At the r2SCAN+rVV10 level, Sr3GeO in Pnma shows an enthalpy of formation of -1.6 eV atom⁻¹.

At the r²SCAN level, Sc31AlO32(O2)16 in Cm, monoclinic shows an enthalpy of formation of -3.1 eV atom⁻¹.

At the r²SCAN level, a neutral Zn vacancy in MgZn3O4 in Cm shows a ΔM_tot per vacancy of 2 μB.

At the HSE06 level, KPrMo2O8 in C2/c, monoclinic (remark: 4f levels left out) shows a calculated energy band gap of 4.9 eV.

At the r2SCAN+rVV10 level, BaCu3O4 in Cmmm shows an enthalpy of formation of -1.3 eV atom⁻¹.

At the PBEsol level, Mg36TcIr17 in P4/mmm shows a modulus of rigidity (G) of 46 GPa and a Young's modulus of elasticity of 116 GPa.

At the the study of a defect (r2SCAN, against HSE06's band edges) level, the Fe(Al) defect in Cu2InAlSeS3 in P1, triclinic shows an E_f(defect) at EF = (EV + EC)/2 for the most favorable chemical potentials of 0.08 eV and a defect formation energy at mid-gap on the lowest-energy site under the most favorable growth conditions of 0.08 eV.

At the r²SCAN level, lithium hafnate (Li2HfO3) in Cmmm, orthorhombic shows a position of the hole polaron level relative to the valence band edge of 2.01 eV, a self-trapped hole (STH) binding energy of 0.62 eV and a STH level depth on oxygen of 2.01 eV.

According to band alignment (HSE06, as a correction to r2SCAN+rVV10), the (20-1) surface of GeAs in C2/m has a height of the HSE06 conduction band edge above the water reduction level at pH 7 of 0.00 eV, a HSE06 driving force for water oxidation at pH 7 of -0.51 eV and a lesser of the H₂ and O₂ evolution margins in neutral water at the lowest-energy facet with the HSE06 hybrid functional of -0.51 eV.

According to r²SCAN, scheelite-type strontium molybdate has a modulus of rigidity (G) of 36 GPa and a Young's modulus of elasticity of 92 GPa. Experimentally, it has a shear modulus of 33 GPa and a Young's modulus of 87 GPa.

According to r²SCAN, the (001) face of Ba4MgTa10O30 in Imm2, orthorhombic has a surface formation energy of 1.1 J/m2.

According to r2SCAN+D4, Y2N in R-3m, rhombohedral has a mass density of 5.06 g/cc, an energy relative to the most stable decomposition products of 87 meV/atom and a density of states at the Fermi energy of 0.34 per eV per atom.

According to r2SCAN+rVV10, the (101) face of La16MoPd15Sb32 in I-42m, tetragonal has a surface formation energy of 1.0 J/m2.

According to r²SCAN, the (010) face of thallium pentaphosphide (TlP5) in Pmc21, orthorhombic has an IP of 4.8 eV.

At the r²SCAN level, Ca2Ni12Si7 in P-6, hexagonal shows a bulk modulus of 162 GPa.

According to r²SCAN, Pd3Au5 in Cmmm, orthorhombic has a mean atomic volume of 16 Å^3/atom.